Calculated properties

formula; symmetry; theory; bulk modulus B [GPa]
SrMgAl₄ intermetallic; P6/mmm; PET-MAD-S 1.6 (machine-learned potential); 46
Sr2NiAuP2; P-6m2; PBEsol; 79
Hg₄SSe₃; P3m1; PET-OMAD-S (machine-learned potential); 51
NaCu₂VSe₄ (sodium copper vanadium selenide); P4̄2m; HISS+SOC; 19
La₃GaC (lanthanum gallium carbide); Pm3̄m; PET-OMat-S (machine-learned potential); 55
HfAlSi; P-62m; PET-OMAD-S (machine-learned potential); 127
TiPdGe (titanium palladium germanide); Pnma; r²SCAN; 165
Sr₂AgAs (strontium silver arsenide); Fm3̄m; PET-MAD-S 1.6 (machine-learned potential); 38
PbCd₃S₄ (lead cadmium sulfide); I4̄2m; SevenNet-0+D3(BJ) (machine-learned potential); 50
Be₂HgZnS₄ (beryllium mercury zinc sulfide); P3m1; PET-OMat-S+D3(BJ) (machine-learned potential); 77
GeSi₃O₈; P2/m; PET-OMAD-S (machine-learned potential); 268
MgBi4O8; P-1; MACE-MPA-0 (machine-learned potential); 77
K₄AgCl₅ (potassium silver chloride); R3̄m; PBEsol0; 24
AgNi₇ intermetallic; P4/mmm; SevenNet-l3i5 (machine-learned potential); 183
IrCuAl₂ intermetallic; P4/mmm; PET-OMAD-S (machine-learned potential); 169
AgMg₂AlO₄ (silver magnesium aluminum oxide); I4̄2m; PET-OMat-S (machine-learned potential); 113